compound & symmetry & functional & spontaneous polarization [μC/cm²] \\
\hline
LiBO2 & Pna21 & r2SCAN, at 0 K, by one route & 7.0 \\